formula & symmetry & case & theory & remark & result \\
\hline
D019 Al3Y(0001) with a flat, clean surface & - & primitive surface cell & PBEsol + Boltzmann transport & the same calculation in r2SCAN missed its lab check on pure metals & diffuse scattering fraction 1 - p (0 for specular scattering) 0.330; thickness-normalised excess resistivity Δρ·d for one surface of a thick film 20.12 μΩ cm nm; diffuse scattering fraction 1 - p before relaxation (0 for specular scattering) 0.333; dρ/d(1/t) per surface in the thick-film limit for specularity parameter p = 0 60.94 μΩ cm nm \\
B1 MgO & - & C$_{O}$ center, charge -2, atom: Mg with 1 C at 2.05 Å and 5 O at 2.16 to 2.19 Å, 2.1 Å from the defect & HSE06 ΔSCF on r2SCAN geometries & such values missed their lab check, which had only other elements; the frozen core may make Mg's shifts 10 to 20% too large & Mg 2p core-level binding energy shift from the defect-free crystal -2.09 eV \\
bare Si(001)-2×1 capped with three atomic layers of Ge & - & reaction PH3(g) → PH2* + H* (dissociative adsorption) at the two atoms of one dimer (bare Ge and bare Ge), 2.36 nm² cell & transition-state theory on HSE06-D3(BJ)//r2SCAN+rVV10 & r2SCAN+rVV10 missed its lab check on barriers & lg(r/s⁻¹) per free surface site, gas → TS, 1 Torr, 400 °C 2.8; lg(r/s⁻¹) per free surface site, gas → TS, 1 Torr, 600 °C 2.7; lg(r/s⁻¹) per free surface site, gas → TS, 1 Torr, 800 °C 2.7; lg(r/s⁻¹) per free surface site, gas → TS, 1 Torr, 1000 °C 2.7; log10 of the surface reaction rate constant in s⁻¹, starting from the adsorbed state, at 400 °C 4.9; log10 of the surface reaction rate constant in s⁻¹, starting from the adsorbed state, at 600 °C 6.6 \\
amorphous In-Ga-Zn oxide (In:Ga:Zn = 10:1:1) & - & Ga atom (bonded to 4 O at 1.82 to 1.86 Å), defect-free, quenched sample 2 & HSE06 on r2SCAN geometries & such values missed their lab check; a learned potential made the glass & NQCC C_Q for Ga-71 11.4 MHz \\
interstitial H in amorphous In-Ga-Zn-O with an In:Ga:Zn atomic ratio of 3:1:1 & - & - & HISS & a learned potential made the glass; not checked against measurements & site-to-site standard deviation of the charge transition level ε(+1/-1) with the -1 state restricted to the hydride 0.20 eV \\
bare Rh(111) & - & Sn atom (bonded to 4 N, and to 2 Rh of the surface) of intact adsorbed Sn(NMe2)4, coverage 1.01 per nm² & r2SCAN on r2SCAN+rVV10 geometries & partly dissociated, with a bond stretched by over 18%; at best metastable, as a reacted form is lower & ground-state Bader charge of Sn 1.70 e; final-state Bader charge of Sn, including the core-hole charge 1.77 e; number of electrons gained by the adsorbate on core-hole formation from Bader analysis, which overestimates the charge transfer 0.91 \\
surface reaction C$_2$H$_5$(ads) + O(ads) → C$_2$H$_4$(ads) + OH(ads) on Ni(111) & - & - & rev-vdW-DF2 & not checked against measurements & reaction energy with each species adsorbed separately -0.13 eV \\
porous organosilicate glass (SiCOH) with two methyl groups to three Si (modelled as Si27C18O45H54) & - & reaction Si-CH3 + NH3 → Si-NH2 + CH4 of one molecule with one Si-CH3 bond, at one 1.83 Å bond picked as typical, with the attacked Si bonded to 3 O and 1 C, and the leaving C to 3 H and 1 Si at angles of 110°, 110° and 112° to the bond & r2SCAN on r2SCAN+rVV10 geometries & barely checked against measurements; the glass is a bond-switching model; probably about 0.2 eV too low, to judge by coupled cluster on molecules & E$_{TS}$ (vs. free gas + empty glass) 2.18 eV; activation energy relative to the molecule's lowest-energy state next to the bond 2.39 eV \\
amorphous In-Ga-Zn-O (In:Ga:Zn = 4:1:1) & - & O atom (bonded to 2 In and 1 Ga; 2.72 Å from the defect) at interstitial H (charge -1; as H on metal; nearest metals In at 1.8 Å, In at 1.9 Å, Zn at 3.1 Å, In at 3.3 Å and Ga at 3.3 Å) & HSE06 on r2SCAN geometries & such values missed their lab check; a learned potential made the glass; usually not the lowest form at this charge & NQCC C_Q for ¹⁷O 3.91 MHz \\
gas-phase dissociative ionization e⁻ + SnMe3(OPh) → SnMe3 + OPh⁺ + 2 e⁻ & - & - & PBE0-D3(BJ)//ωB97X-D3(BJ) & not checked against measurements & thermochemical threshold E$_{th}$(0 K) 11.53 eV \\
Ti$_5$Si$_3$ & P6$_3$/mcm, #193 & vacancy-mediated nickel diffusion, on Ti's site, paired with a vacancy of Ti & RPBE on r2SCAN geometries & not checked against measurements; a lower electronic state may exist; activation energies built on it missed their lab check & activation energy for migration in the [001] direction 2.32 eV; highest saddle-point energy for solute jumps, relative to the most stable solute–vacancy pair 1.53 eV \\
Ir(111)-(2×2) with 0.25 ML of O in fcc sites & - & N atom (bonded to H and 2 C, and to Ir of the surface) of intact adsorbed pyrrole, coverage 0.98 per nm² & r2SCAN ΔSCF on r2SCAN+rVV10 geometries & not checked against measurements; a bond of the surface opens & core-level N 1s binding-energy shift (relative to N bonded to H and 2 C in gaseous pyrrole, after adding the adsorbate-free surface's work function) -1.00 eV; initial-state part of the N 1s shift (relative to N bonded to H and 2 C in gaseous pyrrole, after adding the adsorbate-free surface's work function) 2.18 eV; final-state (screening) part of the N 1s shift (relative to N bonded to H and 2 C in gaseous pyrrole, after adding the adsorbate-free surface's work function) -3.18 eV \\
SiO$_2$ (amorphous, densified) & - & one triplet O2 molecule, at one cell's bottleneck, in a ring of 9 Si and 9 O atoms, centred 2.08 Å from the nearest atom of the undisturbed glass, closest contact O to O 2.34 Å & r2SCAN on r2SCAN+rVV10 geometries & not checked against measurements; the glass is a bond-switching model; the search can miss sites where the gas takes an electron or reacts; a lower path may be missing & activation energy for permeation, from the gas phase to the top of the easiest path through the glass 1.80 eV; diffusion barrier (highest point on the lowest-barrier path through the glass, relative to the lowest-energy site) 1.65 eV \\
Ru & P6$_3$/mmc, #194 & substrate-free layer, 0.7 nm thick, parallel to the (10$\bar{1}$0) plane, 6 atomic layers, both faces Ru-terminated and cut 0.78 Å above the next layer, with 8.7 O atoms/nm² adsorbed in an ordered layer on the top face, 300 K, current along [0001] & PBEsol on rescaled r2SCAN geometries & not checked against measurements; functionals differ widely on its moments & width-normalized ballistic conductance at ΔE$_F$ = -0.2 eV 5.69 G₀/nm; width-normalized ballistic conductance at ΔE$_F$ = -0.1 eV 5.58 G₀/nm; width-normalized ballistic conductance at ΔE$_F$ = +0.1 eV 7.11 G₀/nm; width-normalized ballistic conductance at ΔE$_F$ = +0.2 eV 6.57 G₀/nm \\
elementary step Ti(N(CH$_3$)$_2$)2Cl$_2$* + AlH$_3$* → Ti(N(CH$_3$)$_2$)2Cl* + AlH$_3$Cl* over the Al-terminated (110) surface of Al$_3$Ti & - & - & optB88-vdW//rev-vdW-DF2 & this method puts whole depositions too far uphill & reaction energy with each species adsorbed separately 0.04 eV \\
amorphous SiOCN with 11 at.% H (Si$_{40}$O$_{40}$N$_{18}$C$_{10}$H$_{14}$ model) & - & reaction Si-N + H2 → Si-H + H-N of one molecule with one Si-N bond, at one 1.77 Å bond picked as typical, with the attacked Si bonded to 1 O, 2 N and 1 C, and the leaving N to 3 Si at angles of 107° and 122° to the bond & PBE0-D3(BJ) on r2SCAN+rVV10 geometries & barely checked against measurements; the glass is a bond-switching model; probably about 0.2 eV too low, to judge by coupled cluster on molecules; the attacked bond doesn't fully break & E$_{TS}$ (vs. free gas + empty glass) 2.35 eV; activation energy relative to the molecule's lowest-energy state next to the bond 1.13 eV \\